Compound  Symmetry  Case  Theory  Remark  Result
GaAs (gallium monoarsenide)  F4̄3m, #216  C_As at the Ga-core Lomer edge dislocation, Burgers vector 1/2⟨110⟩, line along ⟨110⟩, glide plane (001), core structure: 5/7 ring, one defect per 16.0 Å of line  dielectric-dependent r2SCAN hybrid on r2SCAN geometries  the same calculation in r2SCAN missed its lab check in Si; includes the potential of a charged line, which depends on the cell; the crystal between the cell's cores is strongly sheared  binding energy to the dislocation in charge state -1 (positive = attractive) 0.43 eV
GeH₄ adsorbed on H-terminated Si(111), with one H on each top Si atom  -  not dissociated, surface concentration 0.87E14 cm-2  r2SCAN+rVV10  -  sum of the net atomic Bader charges over the adsorbate 0.00 e; E_vac(after adsorption) − E_vac(before adsorption) 0.00 eV
SrAu5  P6/mmm  -  r2SCAN with spin–orbit coupling  not checked against measurements  resistivity–mean free path product for transport along a, constant-λ approximation 19.9 ×10⁻¹⁶ Ω m²; c-axis ρ₀λ figure of merit in the constant-mean-free-path approximation 9.50 ×10⁻¹⁶ Ω m²; direction-averaged ρ₀λ product (constant mean free path approximation) 14.6 ×10⁻¹⁶ Ω m²
gas-phase dissociative ionization e⁻ + SnH(vinyl) → Sn(vinyl)⁺ + H + 2 e⁻  -  -  CCSD(T)//ωB97X-D3(BJ)  not checked against measurements  thermodynamic energy threshold E_thr at 0 K 9.36 eV
amorphous InGaZnO4 of low density (4.75 g/cm³)  -  O atom (neighbours Ga at 1.91 Å (which has 4 O), Zn at 1.95 Å (4 O), In at 2.15 Å (5 O), In at 2.49 Å (5 O); H at 2.24 Å; 2.24 Å from the defect) at interstitial H (charge 0; as H on metal; nearest metals In at 2.3 Å, In at 2.5 Å, In at 2.6 Å, Ga at 2.7 Å and In at 2.8 Å)  DFT (r2SCAN)  a learned potential made the glass; the structure isn't a minimum in HSE06; this form is never the stable one in HSE06  local s spin magnetization inside the PAW sphere 0.003 electrons; atomic p spin population (PAW sphere) 0.070 electrons
HCOOH* → COOH* + H* on Ir(111) already carrying 11.6 × 10¹⁴ F adatoms/cm²  -  1.03 nm² surface supercell  harmonic transition-state theory on optB88-vdW//rev-vdW-DF2  the same calculation in rev-vdW-DF2 missed its lab check on clean surfaces' barriers  log10 kf(200 °C) in s⁻¹ 3.4; log10 kf(300 °C) in s⁻¹ 5.0; log10 kf(400 °C) in s⁻¹ 6.1; log₁₀(k_−1/s⁻¹), reverse step, per site with θ = 1 for each reacting adsorbate, T = 300 °C 3.2
transition state for diffusion of O into the Al-terminated γ-TiAl(110) surface  -  indices of the four-atom cell, the most weakly bound atom of an adsorbed layer of 4.4 O atoms/nm² (3 per cell), with the others left on the surface, between its most stable site on the surface and that up to 2.15 Å deep  rev-vdW-DF2  -  O height above the topmost atoms of the clean surface -1.72 angstrom; O–Al nearest-neighbour distance 1.83 angstrom; O–Ti nearest-neighbour distance 1.91 angstrom; distance between O and its nearest O neighbour in the adsorbed layer 3.68 angstrom; Bader charge on O -1.62 e
m-hafnium(IV) oxide  -  complex formed by a magnesium-for-hafnium substitution and a carbon-for-oxygen substitution, net charge +2, at the O lattice position having 3 Hf atoms 2.04 to 2.14 Å away  DFT (r2SCAN)  such values missed their lab check  O 1s EB(defective) − EB(pristine) in the initial-state picture for an atom 3.2 Å from the defect centre 0.37 eV; O 1s EB(defective) − EB(pristine) in the initial-state picture for an atom 3.3 Å from the defect centre 0.03 eV; initial-state ΔBE(O 1s) w.r.t. perfect crystal (one atom at r = 3.5 Å from defect center, 3rd highest value of 3 site types at this r) 0.34 eV; initial-state ΔEB(O 1s) w.r.t. perfect crystal (one atom at r = 3.5 Å from defect center, 2nd highest value of 3 site types at this r) 0.43 eV; initial-state O 1s BE shift vs. pristine bulk (one atom at 3.5 Å from the defect center, highest-valued of 3 distinct environments there) 0.54 eV; O 1s EB(defective) − EB(pristine) in the initial-state picture for an atom 4.0 Å from the defect centre 0.70 eV
Si-doped o-ZrO₂ (Pca2₁) at 12.5% of the cation sites, with the dopants layered in successive adjacent cation planes perpendicular to a  -  zero external stress, Zr₂₈Si₄O₆₄ periodic cell, one domain, index 1 for the long axis and 3 for the polar axis, pointing along P relative to fluorite  DFT-PBEsol  not checked against measurements  elastic constant C11 325 GPa; elastic constant C22 355 GPa; elastic constant C33 359 GPa; elastic constant C23 135 GPa; elastic constant C13 118 GPa; elastic constant C12 142 GPa
β-Si₃N₄(0001) with a mixed termination of 6.0 NH₂ nm⁻² and 6.0 NH nm⁻²  -  etch step (*N)2(*NH)Si(SH) + HF(g) → (*N)2(*NH)SiF + H2S(g) (HF replacing SH), 1.50 nm² supercell  r2SCAN+rVV10  -  computed electronic gap of the starting thin slab model, counting surface states 3.91 eV; computed HOMO–LUMO gap of the thin slab at the transition state, including surface states 3.79 eV; computed electronic band gap of the thin slab model at the end of the step, including surface states, with any evolved gas removed 3.86 eV
NiLuGe  Pnma, #62  r2SCAN cell and atomic positions, with c > a > b  HSE06 + Boltzmann transport with a constant mean free path  not checked against measurements  relative resistivity change in a transverse magnetic field (orbital effect, averaged over three axes, B times mean free path of 100 T nm) 2.0 %; relative resistivity change in a transverse magnetic field (orbital effect, averaged over three axes, B times mean free path of 1000 T nm) 41 %; orbital LMR at B × MFP = 100 T nm (mean of three axes) 1.2 %; orbital LMR at B × MFP = 1000 T nm (mean of three axes) 22 %
HfO₂/SiO₂ gate stack on Si(001)  -  Si atom (bonded to 1 F at 1.60 Å, 1 O at 1.65 Å and 2 Si at 2.30 to 2.32 Å; bonded to the added F; 0.7 Å into the Si from the Si/SiO2 interface at the channel's upper face) at a Si dangling bond (backed by two Si and one O) with added F (charge 0; 0.2 Å into the Si from the Si/SiO2 interface at the channel's upper face) in a stack  r2SCAN ΔSCF on HSE06 geometries  atoms' shifts narrowly missed their lab check; one small model of the interface; the frozen core made Si's shifts 12% too large in test molecules  Si 2p core-level shift relative to the same atom in the defect-free structure 0.92 eV